[ωB97X-D3(BJ)] the transition state of the gas-phase protolysis SiBr4 + CH3SH → SiBr3SCH3 + HBr, singlet path: bond-forming H···Br distance = 1.89 Å, Mayer bond order between the bond-forming H and Br atoms = 0.30
[ωB97X-D3(BJ)] pre-reactive complex for the protonolysis reaction BBr3 + CH3CH2OH → BBr2OCH2CH3 + HBr in the gas phase, spin-zero state: H-Br internuclear distance for the bond formed in going from reactants to products = 2.67 Å, MBO(H–Br) for the bond formed during the reaction = 0.03